Calculated properties

DFT (PBEsol) predicts that TaRuCu$_2$ (#139) (remark: without LO-TO splitting) has a top zone-centre optical mode of 239 cm^-1.

SevenNet-l3i5 (machine-learned potential) predicts that Sc$_3$Pd$_2$Cu (#123) (remark: without LO-TO splitting) has a top zone-centre optical mode of 238 cm^-1.

DFT (PBEsol) predicts that HfZrCSb (#164) (remark: without LO-TO splitting) has a top zone-centre optical mode of 571 cm^-1.

PET-OMat-S (machine-learned potential) gives SrPtIn (#198) (remark: without LO-TO splitting) a top zone-centre optical mode of 174 cm^-1.